{"compound": "a-HfO2 with a surface OH coverage of 6.7 per nm²", "system": "(cyclopentadienyl)tris(dimethylamido)hafnium adsorbed on a full inhibitor layer of trichloro(propyl)silane (bound by Si(nPr)Cl3 + H* → SiC3H7Cl2* + HCl; 2.5 per nm²), surface cell area 1.19 nm², p = 10 Pa", "method": "transition-state theory on optB88-vdW//r²SCAN+rVV10", "remark": "not checked against measurements; one patch of a glass that a learned potential made; with estimated vibrations", "log₁₀ of the equilibrium fractional surface coverage of the undissociated molecule at 250 °C, reactions excluded": -5.7}
{"compound": "aluminium nitride (AlN)", "system": "gadolinium atom occupying an aluminum lattice site (Gd(Al)), with 1 × 10²⁰ cm⁻³ of charge-neutral defects", "method": "PBEsol (partly with r²SCAN force constants) + T-matrix and Boltzmann transport", "remark": "the same calculation in r2SCAN missed its lab check", "⟨τ_ph-def⁻¹⟩ at 2 THz (mass difference only) [ns⁻¹]": 5.5, "⟨τ_ph-def⁻¹⟩ at 3 THz (mass difference only) [ns⁻¹]": 82, "⟨τ_ph-def⁻¹⟩ at 4 THz (mass difference only) [ns⁻¹]": 470, "⟨τ_ph-def⁻¹⟩ at 6 THz (mass difference only) [ns⁻¹]": 81, "⟨τ_ph-def⁻¹⟩ at 8 THz (mass difference only) [ns⁻¹]": 65, "⟨τ_ph-def⁻¹⟩ at 12 THz (mass difference only) [ns⁻¹]": 70}
{"compound": "centrosymmetric orthorhombic Hf0.5Zr0.5O2 (space group Pbcn) with 3.12% of the cations replaced by Ge and 1.56% of the O sites left vacant without charge compensation", "system": "fully relaxed, single Zr16Hf15GeO63 SQS", "method": "DFT (PBEsol)", "remark": "not checked against measurements", "smallest pseudocubic lattice constant [Å]": 4.953, "intermediate-length cell edge in the pseudocubic setting [Å]": 5.199, "longest pseudocubic axis [Å]": 5.673}
{"compound": "amorphous In-Zn oxide (In:Zn = 2:1)", "system": "In atom (neighbours O at 2.08, 2.09 and 2.10 Å; nearest metal Zn at 3.19 Å; 1.75 Å from the defect) with the most spin in its sphere at an O vacancy (charge +1; the missing O was bonded to 4 In; nearest metals In at 1.7 Å, In at 2.4 Å, In at 2.5 Å, In at 2.8 Å and Zn at 3.6 Å)", "method": "DFT (r2SCAN)", "remark": "not checked against measurements; a learned potential made the glass; it may ionize in a larger cell; this method's Ga and In couplings were 30 to 70% too small in two measured radicals; the isotropic part lacks core polarization; this form is never the stable one in HSE06", "isotropic ¹¹⁵In HFCC [MHz]": 3612, "A_min(¹¹⁵In) (hyperfine principal value of smallest magnitude) [MHz]": 3530, "middle eigenvalue of the In-115 hyperfine matrix (ordered by magnitude) [MHz]": 3533, "largest-magnitude eigenvalue of the In-115 hyperfine matrix [MHz]": 3773}
{"compound": "W6 adsorbed on the fluorinated α-Al2O3(0001) surface with 15.3 bridging F atoms per nm²", "system": "most favorable adsorption geometry found, cluster unreacted with the surface", "method": "HSE06+D3(BJ)//r²SCAN+rVV10", "remark": "the same calculation in r2SCAN+rVV10 missed its lab check; rests on an intact structure that is metastable against reacting with the surface", "island binding energy per atom with respect to well-separated adatoms (> 0 if bound) [eV]": 3.77, "cohesive energy per atom of the adsorbed cluster, including its bonding to the surface, vs. free atoms (positive = bound) [eV]": 4.10, "reaction energy for dissociation into adsorbed fragments of 4 and 2 atoms [eV]": 7.49}
{"compound": "Co at the Ru(0001)/N-terminated wurtzite AlN(000-1) coincidence interface", "system": "energetically preferred site, 0.76 nm² of interface per solute atom, 4:3 surface cells matched at 30°, mismatch strain of 0.5% and 0.5% taken up by AlN", "method": "DFT (r2SCAN)", "remark": "an idealized interface, with no sites tried inside the AlN", "shortest Co–Ru interatomic distance involving the solute [Å]": 2.51, "shortest Co–N interatomic distance involving the solute [Å]": 2.86, "shortest Co–Al interatomic distance involving the solute [Å]": 3.28, "QTAIM charge of the Co solute [e]": 0.35, "m_Hirshfeld of the Co solute [μB]": 1.82, "V_Vor(Co solute) [Å3]": 13.5}
{"compound": "elemental ruthenium (Ru)", "space_group": "P6_3/mmc, no. 194", "system": "niobium substitutional (Nb(Ru))", "method": "PBEsol + defect scattering theory", "isotropic average of the dilute-limit defect resistivity per at.% [μΩ cm per at.%]": 2.54}
{"compound": "loss of one H atom from adsorbed IrHCl2 to the Ir(111) surface, leaving IrCl2* and H*", "method": "r²SCAN+rVV10//rev-vdW-DF2", "remark": "the same calculation in rev-vdW-DF2 missed its lab check", "E_TS − E_IS, with the adsorbed reactant as initial state [eV]": 0.38}
{"compound": "(2×1)-reconstructed Si(100) surface with each dimer atom capped by a single H", "system": "band of the bend of SiH bonded to three Si (2 modes per cell) at the reacting site before the step Si-H* + Hf(NEtMe)4 → Si-NEtMe* + HfH(NEtMe)3, simulation cell of 1.2 nm²", "method": "DFT (PBEsol)", "remark": "not checked against measurements", "absolute IR intensity A per cell (E-field perpendicular to the surface) [km/mol]": 0.2}
{"compound": "MoCp(CO)2(NO) adsorbed on Mo(110)", "method": "r²SCAN+rVV10//rev-vdW-DF2", "remark": "the same calculation in rev-vdW-DF2 missed its lab check on binding energies; some starts fell apart, so it may be short-lived", "harmonic Gibbs free energy of adsorption at 10 Pa and 200 °C [eV]": -5.18, "harmonic Gibbs free energy of adsorption at 10 Pa and 300 °C [eV]": -4.84, "harmonic Gibbs free energy of adsorption at 10 Pa and 400 °C [eV]": -4.50}
{"compound": "Al–O bond cleavage by F⁻ in the aluminum silicate cluster model Al(OH)2(H2O)-OSi(OH)3 in aqueous solution", "system": "3 additional explicit water molecules, 1 M etchant, pathway in which the metal first binds the incoming group", "method": "LC-ωPBE-D3(BJ)/SMD//B3LYP-D4", "remark": "this method missed its lab check; includes the metal's uptake of water; the metal may hold too few waters; forms with a further bridge, which can be much lower, were left out", "Gibbs free energy of association of the separated reactants into the reactant complex at 25 °C [kJ mol⁻¹]": -8.3, "free energy of the Al–F bond-forming transition state TS1 relative to the isolated reactants at 25 °C [kJ mol⁻¹]": 22.8, "ΔG(INT1) at 25 °C relative to separated reactants (scissile bond intact, incoming non-water ligand coordinated to the metal) [kJ mol⁻¹]": -44.9, "G(TS2, 2 H transfers) − G(separated reactants) at 25 °C [kJ mol⁻¹]": 18.9, "ΔG of the second intermediate vs. separated reactants (bond intact, new ligand other than H2O on the metal, 25 °C) [kJ mol⁻¹]": -0.7, "product-complex free energy at 25 °C, referenced to the free reactants [kJ mol⁻¹]": -24.0}
{"compound": "the aqueous cleavage of the Si-O bond of Si(NH2)(OH)2-OSiH3 (a cluster model of silicon oxynitride) by HF", "system": "3 further explicit waters, etchant at 1 mol/L, associative path", "method": "DLPNO-CCSD(T)/CBS//B3LYP-D4 plus ωB97M-V/SMD solvation", "remark": "this method missed its lab check", "Gibbs free energy of the third intermediate (adduct) relative to the separated reactants at 25 °C [kJ mol⁻¹]": 23.3, "G(TS4) − G(separated reactants) for Si-O cleavage at 25 °C [kJ mol⁻¹]": 26.3, "product-complex free energy at 25 °C, referenced to the free reactants [kJ mol⁻¹]": -29.0}
{"compound": "nucleophilic cleavage by F⁻ of the Si–N bond in the Si(OH)3-NHSiH3 cluster model of Si3N4 in aqueous media", "system": "3 added explicit waters, c(etchant) = 1 mol/L, along the associative path", "method": "ωB97M-V/SMD//B3LYP-D4", "remark": "this method missed its lab check; ωB97M-V's Si-N barriers are far below those from measured etch rates", "maximum Gibbs energy rise from the reactants or any minimum to a later transition state at 25 °C [kJ mol⁻¹]": 64.8, "log10 of the Eyring rate constant per bond (s⁻¹) at 25 °C and 1 M etchant": 1.4, "log k_2 (Eyring, per bond, k_2 in M⁻¹ s⁻¹, 25 °C, infinite dilution)": 1.4}
{"compound": "InN", "space_group": "P63mc", "system": "Zn on In's site at the I2 stacking fault on (0001), charge -1", "method": "HSE06 on r²SCAN geometries", "remark": "not checked against measurements", "dopant segregation energy at the site closest to the fault plane, taken from the side of the polar fault with the lower dopant energy, negative values meaning segregation is favored [eV]": 0.090, "dopant segregation energy at the most favorable site near the fault, taken from the side of the polar fault with the lower dopant energy, negative values meaning segregation is favored [eV]": -0.003}
{"compound": "gas-phase reaction Cu(NEtMe) → Cu + NEtMe", "method": "PBE0-D3(BJ)", "d(Cu-N) to the leaving ligand in the reactant [Å]": 1.815, "summed Wiberg-Mayer bond order to the departing ligand": 0.77, "relaxed stretching force constant of the bond being broken [N/m]": 243, "q_Bader(leaving ligand) in the reactant [e]": -0.42, "electronic dissociation energy with fragments kept at their geometries in the reactant [kJ mol⁻¹]": 180}
{"compound": "gaseous GeF4(py)⁻", "system": "doublet, anion of: tetrafluoro(pyridine)germanium", "method": "ωB97X-D3(BJ)", "minimum Ge–F distance between central atom and ligand [Å]": 1.755, "longest center-to-ligand Ge–F distance [Å]": 1.793, "r(Ge-N) [Å]": 1.885, "minimum F-Ge-F angle [deg]": 89, "θ_max(F–Ge–F) [deg]": 176, "minimum bond angle θ(F–Ge–N) [deg]": 92}
{"compound": "Fd-3m silicon host with germanium impurities at 3.12% occupancy of the Si site (1.5×10²¹ cm⁻³)", "system": "periodically doped with neutral impurities, r2SCAN cell parameters from before doping, excluding SOC", "method": "DFT (r2SCAN)", "remark": "not checked against measurements", "cell volume times rms matrix element of the dopant potential between conduction states separated by 1.15 Å⁻¹ and lying 0.13 eV from the band edge [eV Å³]": 12}
{"compound": "germanium (Ge)", "system": "hydrogen interstitial complexed with a carbon substitutional (H(i)–C(Ge)), charge-state-specific ground-state geometry", "method": "hybrid DFT (HSE06)", "defect level E(0/-1) − E_v, hydrostatic strain with ΔV/V₀ = -1.5% [eV]": 0.445, "defect level E(0/-1) − E_v, hydrostatic strain with ΔV/V₀ = +1.5% [eV]": 0.518, "ε(0/-1) − E_VBM at -2% (001) biaxial strain, lowest-energy orientation [eV]": 0.312, "ε(0/-1) − E_VBM at +2% (001) biaxial strain, lowest-energy orientation [eV]": 0.362, "(0/-1) charge transition level above the VBM at -1% strain under uniaxial stress along [110], most favorable defect orientation [eV]": 0.401, "(0/-1) charge transition level above the VBM at +1% strain under uniaxial stress along [110], most favorable defect orientation [eV]": 0.457}
{"compound": "α-cristobalite SiO2(101) with 4.9 single silanols per nm²", "system": "etch step (*O)3Si(OH) + HI(g) → (*O)3SiI + H2O(g) (HI replacing OH), 1.63 nm² cell", "method": "rev-vdW-DF2//r²SCAN+rVV10", "remark": "r2SCAN+rVV10 missed its lab check on barriers", "activation energy E_a, referenced to the adsorbed state [eV]": 0.96, "TS energy relative to separated reactants [eV]": 0.69, "reverse activation energy from the adsorbed products [eV]": 0.76}
{"compound": "N_O defect in a-In-Ga-Zn-O with a cation ratio of In:Ga:Zn = 3:1:1", "system": "at the oxygen site bound to zinc at 1.91 and 1.94 Å and to indium at 2.10 Å before defect formation", "method": "hybrid DFT (HSE06)", "remark": "a learned potential made the glass; not checked against measurements, and a related check on crystals missed; one site in one model; may include the glass's own relaxation; includes a lasting rearrangement of the glass", "(1-/1+) CTL above the VBM [eV]": 1.67}
{"compound": "interstitial F at the Σ5 (310)[001] symmetric tilt grain boundary in fluorite CoSi2", "system": "0.89 nm² per solute atom", "method": "DFT (r2SCAN)", "remark": "not checked against measurements; the fracture surfaces are metastable; the host has moments that may be an artifact", "Rice-Wang change in work of separation per solute atom, solute left in its as-cleaved position (negative if embrittling) [eV]": -2.24, "change in work of separation per unit area (solute left in its as-cleaved position) [J m-2]": -0.40, "E_seg^FS of an interstitial solute from bulk CoSi2, solute kept at its as-cleaved position (negative = bound) [eV]": -4.93}
{"compound": "loss of one Br atom from adsorbed WBr5 to the W(110) surface, leaving WBr4* and Br*", "method": "r²SCAN+rVV10//rev-vdW-DF2", "remark": "this method puts whole depositions too far uphill", "reaction energy for separately adsorbed reactants and products [eV]": -1.24}
{"compound": "amorphous InGaZnO4 quenched at 270 K/ps", "system": "Zn atom (bonded to 4 O; 2.77 Å from the defect) at an O vacancy holding one H (charge +1; as H on metal; the missing O was bonded to 1 Ga and 3 Zn; nearest metals Ga at 1.8 Å, Zn at 2.1 Å, Zn at 2.3 Å, Zn at 2.8 Å and Zn at 2.9 Å)", "method": "DFT (r2SCAN)", "remark": "not checked against measurements; a learned potential made the glass; without the cell's charged background, about 0.2 eV higher per unit of positive charge; with the core hole its sign may differ", "initial-state zinc 1s core-electron binding energy minus its mean value in the film without defects [eV]": 0.65, "change in the atom's initial-state Zn 1s binding energy on introducing the defect [eV]": 0.55}
{"compound": "polar orthorhombic (Pca21) Hf0.5Zr0.5O2 with Gd on 3.12% of the cation sites and F on 1.56% of the anion sites", "system": "stress-free, one quasi-random Zr16Hf15GdO63F cell", "method": "hybrid DFT (HSE06)", "remark": "not checked against measurements", "a [Å]": 5.268, "cell length b [Å]": 5.059, "c-axis lattice constant [Å]": 5.089}